MgCdZn6O8 (Cm, #8) | PBE (remark: doubtful: it includes the strain energy of another functional's geometry) | energy of mixing from MgZn3O4 and CdZn3O4 in the Pm structure 2.625 meV/atom